DFT results

r²SCAN run on ordered In0.5Al0.5SiS3 (#140) finished: formation energy = -0.8 eV per atom